Computed values

- tetragonal Sr<sub>2</sub>AlO<sub>3</sub>Cl (P4/nmm): r²SCAN m<sub>e</sub>* (∥ ab) 0.48 m₀, effective mass of electrons along the crystallographic c axis 1.4 m₀
- orthorhombic RbZnI<sub>3</sub> (Cmc2<sub>1</sub>): r2SCAN+rVV10 average volume per atom 40.8 Å³/atom